{"compound": "NaAgCuF4", "space_group": "Pc", "system": "+4.5% shear strain between [010] and [001]", "method": "LDA", "shearing stress [GPa]": 0.868}
{"compound": "ordered Mg0.625Hg0.375", "space_group": "P6_3/mcm", "system": "+1.5% shear deformation between [1-100] and [11-20]", "method": "GGA-PBE", "shearing stress [GPa]": 0.382}
{"compound": "Ag5Cu2Al5", "space_group": "P3m1", "system": "+1.5% shear strain between [1-100] and [11-20]", "method": "rev-vdW-DF2", "shearing stress [GPa]": 0.071}
{"compound": "CsCl-type OsSi", "system": "+4.5% shear deformation between [110] and [001]", "method": "optB88-vdW", "shearing stress [GPa]": 3.745}
{"compound": "Mo1 Ni1 O6 Sr2", "space_group": "Fm-3m", "system": "+3% shear deformation between [001] and [110]", "method": "GGA-PBEsol", "shearing stress [GPa]": 2.342}
{"compound": "C1 Ge3 Si2", "space_group": "Cm", "system": "+3% shear deformation between [001] and [010]", "method": "PET-OMAD-S (machine-learned potential)", "shearing stress [GPa]": 1.229}
{"compound": "Cu1 Mo9 Ti2", "space_group": "C2/m", "system": "+1.12% shear deformation between [100] and [001]", "method": "GGA-PBEsol", "remark": "doubtful", "shearing stress [GPa]": 1.018}
{"compound": "Al4 Cu2 Ni1 Pt1", "space_group": "Pmm2", "system": "+4.5% shear deformation between [001] and [010]", "method": "GGA-PBE", "remark": "doubtful", "shearing stress [GPa]": 1.018}
{"compound": "K3 Nb2 O9 Ta1", "space_group": "P4mm", "system": "+1.5% shear deformation between [110] and [001]", "method": "GGA-PBEsol", "shearing stress [GPa]": 1.244}
{"compound": "ordered Hf0.25Ti0.75O2", "space_group": "P-4m2", "system": "+4.5% shear deformation between [110] and [001]", "method": "MACE-MPA-0 (machine-learned potential)", "shearing stress [GPa]": 1.952}
{"compound": "As2 Cu3 Pt1", "space_group": "P-4m2", "system": "+3% shear deformation between [001] and [110]", "method": "LDA", "remark": "doubtful", "shearing stress [GPa]": 0.281}
{"compound": "Bi1 Cl6 Cs2 In1", "space_group": "P4/mmm", "system": "+4.5% shear deformation between [110] and [001]", "method": "LDA", "shearing stress [GPa]": 0.111}
{"compound": "In5Ga3", "space_group": "Pmmm", "system": "+2.25% shear strain between [001] and [010]", "method": "GGA-PBEsol", "shearing stress [GPa]": 0.037}
{"compound": "ordered Zr0.25Ti0.75O2", "space_group": "Cm", "system": "+3% shear deformation between [001] and [010]", "method": "GGA-PBE", "shearing stress [GPa]": 1.439}
{"compound": "Au1 Cu3 Sn4", "space_group": "C2/m", "system": "+1.5% shear deformation between [010] and [100]", "method": "GGA-PBEsol", "remark": "doubtful", "shearing stress [GPa]": 0.594}
{"compound": "Ba3 O9 Ti2 Zr1", "space_group": "P4/mmm", "system": "+4.5% shear deformation between [110] and [001]", "method": "MACE-MPA-0 (machine-learned potential)", "shearing stress [GPa]": 4.312}
{"compound": "As1 Ga2 N1", "space_group": "P3m1", "system": "+1.5% shear deformation between [11-20] and [1-100]", "method": "GGA-PBE", "shearing stress [GPa]": 0.382}
{"compound": "Sr3HfTi2O9", "space_group": "P4/mmm", "system": "+4.5% shear strain between [100] and [001]", "method": "MACE-MPA-0 (machine-learned potential)", "shearing stress [GPa]": 4.317}
{"compound": "Bi3 In4 Sb1", "space_group": "Pmma", "system": "+4.5% shear deformation between [100] and [001]", "method": "GGA-PBE", "shearing stress [GPa]": 0.809}
{"compound": "O8 Ti1 V1 W2", "space_group": "Pmmm", "system": "+3.6% shear deformation between [010] and [001]", "method": "r²SCAN", "remark": "doubtful", "shearing stress [GPa]": 1.913}
{"compound": "CdHg5Te6", "space_group": "P31m", "system": "+1.5% shear strain between [1-100] and [0001]", "method": "Stillinger-Weber (force field)", "shearing stress [GPa]": 0.207}